With PBEsol, we obtain for Ni₅Pt₂Mn₃ (space group Pmmm) an electronic DOS in a window of about ±0.2 eV centered on the Fermi energy of 1.235 states/eV per atom, a spin polarization ratio near the Fermi energy of 15.82 %, a Voigt–Reuss–Hill shear modulus of 74.26 GPa, a Hill-averaged Young's modulus of 195.9 GPa, a largest local magnetic moment (spin contribution) of 3.354 Bohr magnetons and a polycrystalline Poisson's ratio ν (Hill average) of 0.319.
With HISS+SOC, we obtain for MoTaAs₂(10-10) surface (space group P-3m1) (8.6 Å thick layer) an electronic DOS in a window of about ±0.2 eV centered on the Fermi energy of 0.472 states/eV per atom.
With r2SCAN, we obtain for the (11-20) surface of CuO2Br (space group R-3m) (4.7 Å film) an electronic DOS in a window of about ±0.2 eV centered on the Fermi energy of 0.583 states/eV per atom, a spin polarization ratio near the Fermi energy of -3.83 % and a largest local magnetic moment (spin contribution) of 0.599 Bohr magnetons.
Calculations on Au₂Sb(11-20) surface (space group P6₃/mmc) (8.3 Å thick layer) with r²SCAN+SOC (remark: doubtful) yield an electronic DOS in a window of about ±0.2 eV centered on the Fermi energy of 0.470 states/eV per atom.